DFT results

Within PBE0-D3(BJ), the gas-phase reaction MoF5(SMe) → MoF5 + SMe (remark: not checked against measurements) is found to have a bond dissociation enthalpy at 298 K of 130.2 kJ/mol and a reaction entropy at 298 K and 1 bar of 183 J/(mol K).